Simulation summary

a Σ5 twist (100) grain boundary in Cu with C in hole 1 was studied in r²SCAN (CP2K, on a learned potential's structure, mesh ang: 44, transmission mesh ang: 220), where its grain boundary specific resistivity equals 0.489 fΩ m².

O on Cu/Cu/Ni(111) (ε = +6%) was studied in RPA (VASP), where its differential O adsorption energy from 1/2 to 1 ML equals 0.91 eV.

Within HSE06 with spin–orbit coupling, boron replacing silicon at site 2 (surrounded by 2 Ge and 2 Si) in atomic layer 4 of sample 1 of an amorphous Ti<sub>0.62</sub>(Si,Ge)0.38 contact on Si<sub>0.5</sub>Ge<sub>0.5</sub> is found to have an energy change on segregation from the bulk of -0.35 eV and an electron barrier height shift of 0.747 eV.

the Ru grain boundary on (11-21) with interstitial hole 1 occupied by O was studied in LDA (VASP, on a learned potential's structure, mesh ang: 32), where its segregation energy per defect equals -0.98 eV and its GB energy equals 0.34 J m-2.

Within r2SCAN, the Ru grain boundary on (10-12) with interstitial hole 2 occupied by C is found to have a segregation energy per defect of -0.96 eV, a GB energy of 0.11 J m-2 and a GB expansion e<sub>GB</sub> of 0.364 Å.

the N-decorated Σ3(112) GB in W (interstitial position 1) was studied in PET-MAD (a learned potential), where its segregation energy per defect equals -2.04 eV, its GB energy equals -1.92 J m-2 and its GB expansion e<sub>GB</sub> equals 0.476 Å.

Within CCSD(T) at the basis limit, the reaction of HF and H2O with F3Si-OSiF3 is found to have an activation barrier of 0.178 eV and an energy change of the reaction of -0.150 eV.

Within r²SCAN (VASP, relaxed, arrangements: 3, test path: True), Na migration along the O–Si⁴⁺–O path in a-SiO<sub>2</sub> (model A, around site 40, Si–O–Si angles 128° and 128°) is found to have an energy barrier for the hop of 0.81 eV.

Within r²SCAN (VASP, unrelaxed, k points: 4), Ga_Si at the a-Ti<sub>0.50</sub>Si<sub>0.50</sub>/Si contact (sample 14, plane 2, site 3, neighbours: 2 Ti, 4 Si) is found to have an energy change on segregation from the bulk of -1.24 eV and an electron barrier height shift of 0.140 eV.

a Σ11(332) grain boundary in Rh, second form, with S in hole 1 was studied in PET-MAD (a learned potential), where its segregation energy per defect equals -1.96 eV and its GB expansion e<sub>GB</sub> equals 0.438 Å.

Within r2SCAN, the B-decorated Σ17(410) boundary in W (interstitial position 1) is found to have a GB expansion e<sub>GB</sub> of 0.355 Å and a grain boundary specific resistivity of 0.981 fΩ m².

the P-for-Si substitution in layer 1 of wide a-Ti<sub>0.50</sub>Si<sub>0.50</sub>/Si interface sample 6 (site 5, NN: 1 Ti + 4 Si) was studied in r²SCAN (VASP, relaxed), where its energy change on segregation from the bulk equals -0.44 eV, its electron barrier height shift equals -0.051 eV and its dopant-induced volume change equals -4.04 Å³.

Within r2SCAN, a Σ13(320) grain boundary in Mo with C in hole 1 is found to have a GB expansion e<sub>GB</sub> of 0.300 Å and a grain boundary specific resistivity of 0.709 fΩ m².

oxygen adsorbed on Tc(0001) strained by -3% was studied in r²SCAN (our DFT code, four layers), where its energy of adsorption of oxygen at 1/4 ML surface coverage equals -3.57 eV.

Within the mean of r²SCAN and BEEF-vdW, oxygen adsorbed on Pd(111) strained by +5% is found to have an energy of adsorption of oxygen at 1/4 ML surface coverage of -1.51 eV, a ΔΦ at 1/4 ML of 0.57 eV and an E(swapped) − E(unswapped) for the top two layers under oxygen of 0.00 eV per atom.

B for Si in plane 4 (site 1, with 4 Si as neighbours) at a contact of amorphous Co0.50Si0.50 on Si, sample 3 was studied in HSE06 with spin–orbit coupling, where its energy change on segregation from the bulk equals -0.41 eV and its electron barrier height shift equals 0.930 eV.

Within r²SCAN (VASP, four layers), chemisorbed O on 1 ML Mo/Ag(111) is found to have an energy of adsorption of oxygen at 1/4 ML surface coverage of -4.83 eV and a ΔΦ at 1/4 ML of -0.57 eV.

Within r²SCAN (VASP, on a learned potential's structure, cutoff ev: 450, mesh ang: 45, semicore: True), a Σ = 5 (310) grain boundary in pure molybdenum is found to have a GB energy of 1.85 J m-2.

Within HSE06 with spin–orbit coupling, a-Ti<sub>0.62</sub>(Si,Ge)0.38/Si<sub>0.5</sub>Ge<sub>0.5</sub> contact sample no. 4 with Se_Ge at film site no. 6 (7 Ti + 2 Si coordination) is found to have an energy change on segregation from the bulk of -2.10 eV and an electron barrier height shift of -0.04 eV.

P for Ge in plane 1 (site 3, with 1 Ni, 1 Ge and 2 Si as neighbours) at a contact of amorphous Ni0.50(Si,Ge)0.50 on Si0.5Ge0.5, sample 2 was studied in r²SCAN (VASP, unrelaxed, k points: 2), where its energy change on segregation from the bulk equals -0.85 eV and its electron barrier height shift equals -0.249 eV.

the insertion reaction of AlF with the H<sub>3</sub>Si-F bond was studied in MP2 (PySCF), where its ΔE<sub>r</sub> equals -115.86 kJ/mol.

oxygen on a monolayer of Pt on Rh(111) was studied in the mean of r²SCAN and BEEF-vdW, where its energy of adsorption of oxygen at 1/4 ML surface coverage equals -0.60 eV, its vertical vibrational frequency of oxygen at a coverage of 1/4 monolayer equals 467 cm⁻¹ and its E(swapped) − E(unswapped) for the top two layers under oxygen equals -0.37 eV per atom.

Within HSE06, Si hopping along O-Si⁴⁺-O at a Si(111)/SiO2 interface, model A (around 16: Si-O-Si 139° and 152°) is found to have a defect formation energy E<sub>form</sub>, taking the atom in crystalline silicon as the reference of 4.22 eV, a reaction energy of the hop of 0.650 eV and an energy barrier for the hop of 2.37 eV.

Ga for Si in plane 2 (site 1, with 1 Ge and 3 Si as neighbours) at a contact of amorphous Ti0.62(Si,Ge)0.38 on Si0.5Ge0.5, sample 3 was studied in r2SCAN, where its dopant-induced volume change equals 0.528 Å³, its residual ΔE after dopant removal equals 0.0011 eV and its magnitude of the irreversible volume change left after dopant removal equals 0.026 Å³.